Calculated properties

## K2LiVO4 in C2/m, monoclinic, mobile holes (h⁺)
r2SCAN + SOC results
remark: The holes are so heavy that they may hop rather than move in bands, which the calculation assumes
S at carrier concentration 1e+18 cm⁻³ and T = 600 K: 858 μV/K
S at carrier concentration 1e+19 cm⁻³ and T = 600 K: 660 μV/K
S at carrier concentration 1e+20 cm⁻³ and T = 600 K: 462 μV/K
S at carrier concentration 1e+21 cm⁻³ and T = 600 K: 269 μV/K

## MgSeO3·2H2O in P2_1/c, monoclinic, mobile holes (h⁺)
r2SCAN + SOC results
remark: The holes are so heavy that they may hop rather than move in bands, which the calculation assumes
S at carrier concentration 1e+18 cm⁻³ and T = 600 K: 803 μV/K
S at carrier concentration 1e+19 cm⁻³ and T = 600 K: 604 μV/K
S at carrier concentration 1e+20 cm⁻³ and T = 600 K: 406 μV/K
S at carrier concentration 1e+21 cm⁻³ and T = 600 K: 213 μV/K

## SrSi7N10 in Pc, monoclinic, mobile holes (h⁺)
r2SCAN + SOC results
S at carrier concentration 1e+18 cm⁻³ and T = 600 K: 724 μV/K
S at carrier concentration 1e+19 cm⁻³ and T = 600 K: 526 μV/K
S at carrier concentration 1e+20 cm⁻³ and T = 600 K: 329 μV/K
S at carrier concentration 1e+21 cm⁻³ and T = 600 K: 141 μV/K

## Al4GeO8 in C2/m, monoclinic, conduction electrons
r2SCAN + SOC results
S at carrier concentration 1e+18 cm⁻³ and T = 600 K: -477 μV/K
S at carrier concentration 1e+19 cm⁻³ and T = 600 K: -282 μV/K
S at carrier concentration 1e+20 cm⁻³ and T = 600 K: -113 μV/K

## TbCl2F in C2/c, electrons
HSE06 results
S at carrier concentration 1e+18 cm⁻³ and T = 600 K: -742 μV/K
S at carrier concentration 1e+19 cm⁻³ and T = 600 K: -544 μV/K
S at carrier concentration 1e+20 cm⁻³ and T = 600 K: -349 μV/K
S at carrier concentration 1e+21 cm⁻³ and T = 600 K: -169 μV/K

## Mg2HgTe3 in Cc, monoclinic, conduction electrons
HSE06 + SOC results
S at carrier concentration 1e+18 cm⁻³ and T = 600 K: -352 μV/K
S at carrier concentration 1e+19 cm⁻³ and T = 600 K: -170 μV/K
S at carrier concentration 1e+20 cm⁻³ and T = 600 K: -66 μV/K

## Bi2Te3 in R3m, electrons
r2SCAN + SOC results
remark: The undoped crystal's own electrons and holes change the coefficient by 10 μV/K or more up to 10¹⁸ per cm³ at 300 K, up to 10¹⁹ at 600 K and up to 10²⁰ at 900 K, and the second set's often at heavier doping and lower temperature too. Those values hang on the gap, and on giving electrons and holes the same relaxation time. r2SCAN usually makes a gap too narrow. HSE06 gives these bands a gap of 0.25 eV
S at carrier concentration 1e+18 cm⁻³ and T = 600 K: -94 μV/K
S at carrier concentration 1e+19 cm⁻³ and T = 600 K: -172 μV/K
S at carrier concentration 1e+20 cm⁻³ and T = 600 K: -117 μV/K

## BaAg2GeS4 in I-42m, tetragonal, mobile holes (h⁺)
r2SCAN + SOC results
S at carrier concentration 1e+18 cm⁻³ and T = 600 K: 519 μV/K
S at carrier concentration 1e+19 cm⁻³ and T = 600 K: 323 μV/K
S at carrier concentration 1e+20 cm⁻³ and T = 600 K: 147 μV/K
S at carrier concentration 1e+21 cm⁻³ and T = 600 K: 74 μV/K

## InGa2As3 in Cc, monoclinic, mobile holes (h⁺)
HSE06 + SOC results
S at carrier concentration 1e+18 cm⁻³ and T = 600 K: 544 μV/K
S at carrier concentration 1e+19 cm⁻³ and T = 600 K: 348 μV/K
S at carrier concentration 1e+20 cm⁻³ and T = 600 K: 175 μV/K
S at carrier concentration 1e+21 cm⁻³ and T = 600 K: 72 μV/K

## tetragonal KSbF6 in P4_2/mcm, tetragonal, mobile holes (h⁺)
HSE06 + SOC results
remark: The holes are so heavy that they may hop rather than move in bands, which the calculation assumes
S at carrier concentration 1e+18 cm⁻³ and T = 600 K: 876 μV/K
S at carrier concentration 1e+19 cm⁻³ and T = 600 K: 678 μV/K
S at carrier concentration 1e+20 cm⁻³ and T = 600 K: 480 μV/K
S at carrier concentration 1e+21 cm⁻³ and T = 600 K: 282 μV/K

## SrPdPt2O6 in Cmmm, orthorhombic, mobile holes (h⁺)
HSE06 + SOC results
S at carrier concentration 1e+18 cm⁻³ and T = 600 K: 762 μV/K
S at carrier concentration 1e+19 cm⁻³ and T = 600 K: 563 μV/K
S at carrier concentration 1e+20 cm⁻³ and T = 600 K: 365 μV/K
S at carrier concentration 1e+21 cm⁻³ and T = 600 K: 169 μV/K

## CsPdCl3 in Ibam, orthorhombic, conduction electrons
HSE06 + SOC results
S at carrier concentration 1e+18 cm⁻³ and T = 600 K: -737 μV/K
S at carrier concentration 1e+19 cm⁻³ and T = 600 K: -539 μV/K
S at carrier concentration 1e+20 cm⁻³ and T = 600 K: -341 μV/K
S at carrier concentration 1e+21 cm⁻³ and T = 600 K: -143 μV/K